compound	space group	system	method	remark	result
HgGeS	-	(11-20)-cut slab, thickness ~9 Å, Sn replacing the outermost Ge atoms	hybrid DFT (HSE06)	-	theoretical band-gap energy 0.88 eV
HfTa3C4	I4/mmm	vanadium-on-Ta substitution (site 1 of 2), on 1 of 12 sublattice sites	PET-OMat-S (machine-learned potential)	-	substitutional energy 0.76 eV
Rb2Na2Cd2TeSe3	Pm	-	DFT (PBEsol)	-	harmonic average of the effective mass of holes over crystal directions 0.471 mₑ; shear modulus (VRH average) 5.69 GPa; Young's modulus (Voigt–Reuss–Hill average) 15.38 GPa; maximum zone-centre phonon frequency ω_max of the modelled cell 218.4 1/cm; energy of mixing ΔE_mix (reference states: RbNaCdTe2 and RbNaCdSe2, both in space group P2/m) 4.403 meV atom⁻¹; Voigt-Reuss-Hill Poisson ratio ν_VRH 0.350
SrIn8	I4/mmm	(100)-oriented surface, film thickness 14.7 Å	DFT (LDA)	doubtful	density of states N(E) averaged over approximately EF ± 0.2 eV 0.379 states/eV per atom
ZrTeS4	-	Sb substituting for Te in a sheet, 1 in 6	DFT (r2SCAN)	-	workfunction 6.05 eV
AcLaS4	-	(010) film, about 8 Å thick (on the ordered crystal's own axes), with Lu for the outermost Ac	DFT (PBEsol)	-	theoretical minimum direct band gap 1.220 eV
AgCr4MnSe8	I-4m2	Br substituting for Se (next to 3 Cr and 1 Mn), 1 in 16	r2SCAN+rVV10	-	density of states N(E) averaged over approximately EF ± 0.4 eV 0.194 states/eV per atom; degree of spin polarisation around EF 75.97 %; total spin magnetic moment of the cell 33 Bohr magnetons; maximum local spin moment 4.374 Bohr magnetons
Sr2PdCuAs2	P-6m2	Ba-on-Sr substitution, on 1 of 8 sublattice sites	OFR2	doubtful: it includes the strain energy of another functional's geometry	substitutional energy 0.13 eV
MnCo3B2	Fmm2	-	DFT (r2SCAN)	-	lattice parameter a 4.190 Å; b-axis lattice constant 7.174 Å; lattice parameter c 7.082 Å; D_calc 7.904 g/cm^3; ⟨dNN⟩ 2.125 Å; minimum distance between any two atoms 2.095 Å
Mn2TiS4	Cm	-	HSE12	-	maximum local spin moment 3.963 Bohr magnetons
Rb3TcO4	I-42m	-	vdW-DF2	doubtful	harmonic average of the effective mass of holes over crystal directions 6.364 mₑ
SrVZnF6	P312	(11-20)-oriented surface, film thickness 5.4 Å	DFT (r2SCAN)	-	IP 3.92 eV
Ru4Pd2Ni2Si5Ge3	Cm	-	DFT (r2SCAN)	-	heat of formation -0.45 eV per atom
SnSi3C2Ge2	P3m1	neutral C vacancy (site 1 of 4), 48-atom cell, from the pure elements	hybrid DFT (HSE06)	doubtful: it includes the strain energy of another functional's geometry	defect formation energy 0.70 eV
AuCoO2	P63/mmc	-	hybrid DFT (HSE06)	-	theoretical widest gap in the density of states around EF 1.508 eV; theoretical HOMO-LUMO gap 1.508 eV
PdAu2Cu4Sn5	P3m1	Ni substituting for Cu (site 1 of 4), 1 in 12	HSE12s	-	density of states N(E) averaged over approximately EF ± 0.4 eV 0.331 states/eV per atom
MgW2O6	Pmn2_1	Ca-on-Mg substitution, on 1 of 4 sublattice sites	DFT (r2SCAN)	-	substitutional energy -1.68 eV
LiScRhSb	F-43m	neutral Rh antisite on the Li site, 64-atom supercell, elemental reference states	r2SCAN+D3(BJ)	-	defect formation energy 1.08 eV
Ga5AlN5As	P3	-	DFT (r2SCAN)	-	energy at which optical absorption first reaches 10 per micrometre 3.628 eV; power reflection coefficient at 589 nm 21.22 %; RI at 589 nm 2.704; optical constant k at λ = 589 nm 0.098; RI at 193 nm 2.529; optical constant k at λ = 193 nm 1.714
ZnPbSe2	P4/mmm	-	DFT (r2SCAN)	doubtful	RI at 589 nm 4.844
Hf3Pd5	P4/mmm	(110) surface, 4.8 Å film	DFT (PBEsol)	-	γ_surf 1.71 J m-2
CuAu-type CuInS2	-	Au-on-In substitution, on 1 of 8 sublattice sites	DFT (PBEsol)	doubtful	substitutional energy 1.93 eV
Cd3Se2Te	Imm2	Bi-on-Se substitution, on 1 of 10 sublattice sites	DFT (PBEsol)	-	substitutional energy 2.39 eV
Ba5Pt2In	Fmmm	neutral Ba-site vacancy (14-fold site), supercell size: 32 atoms	r2SCAN+rVV10	-	density of states N(E) averaged over approximately EF ± 0.4 eV 0.672 states/eV per atom
Mg2CdSe3	Cc	(010) surface, 6.3 Å film	hybrid DFT (HSE06)	-	γ_surf 0.43 J m-2
In7GaSe8	Cm	two-dimensional crystal, 2-layer slab	r2SCAN+D3(BJ)	-	effective mass of electrons 0.17 mₑ
HgZn2S3	P3m1	(11-20)-oriented surface, film thickness 9.7 Å	DFT (PBEsol)	-	γ_surf 0.35 J m-2
Fe3Co4	I4/mmm	neutral Co vacancy (14-fold site), 35-atom cell, Fe-rich	DFT (PBEsol)	-	defect formation energy 1.56 eV
ZrSHCl	R3m	two-dimensional crystal, 2-layer slab	GLLB-SC	-	effective mass of electrons 3.79 mₑ
TiNiAg	I4mm	(110) surface, 11.2 Å film	DFT (PBEsol)	-	workfunction 4.56 eV
lithium niobite (LiNbO2)	-	-	r2SCAN+D3(BJ)	-	theoretical widest gap in the density of states around EF 1.859 eV; theoretical HOMO-LUMO gap 1.859 eV
NbCoAl	Amm2	-	PBEsol+DMFT	-	largest screened d-shell local moment in the paramagnetic phase 0.223 Bohr magnetons; instantaneous d-shell moment (maximum over sites) 1.752 Bohr magnetons